Calculated properties

MgZnO₂ (P3m1), (112̄0) facet, 8.2 Å film by DFT-PBEsol → IP 5.6 eV
Li4La2TlIn (R-3m), Zn substituting for Tl, 1 in 4 by DFT-PBEsol → substitution energy 1.4 eV
ScZn₃ (P6₃/mmc), (0001) facet, 4.4 Å film by AM05 (remark: doubtful: it includes the strain energy of another functional's geometry) → surface energy σ 1.6 J/m²
BN (P6̄m2), neutral B interstitial, 36-atom cell by r2SCAN+rVV10 → displacement d_max of the most displaced host atom 0.226 Å
Al₃PAsSb (Cm), (010) facet, 8.2 Å film by DFT-PBE (remark: doubtful: it includes the strain energy of another functional's geometry) → surface energy σ 0.7 J/m²
In₄Al₃GaS₂Se₆ (P3m1) by PET-OMat-S+D3(BJ) (machine-learned potential) → Voigt–Reuss–Hill shear modulus 18.04 GPa, isotropic Young's modulus in the Voigt–Reuss–Hill (VRH) scheme 45.70 GPa, c11 81.72 GPa, c12 25.75 GPa, c13 13.47 GPa, c33 43.36 GPa
Si5CGe4 (R3m) by DFT-r2SCAN → D(E) averaged from about 0.2 eV below to about 0.2 eV above EF 0.063 states/eV per atom
Sc4SeTe5 (Cm), sheet, 2 layers by rev-vdW-DF2 → IP 5.5 eV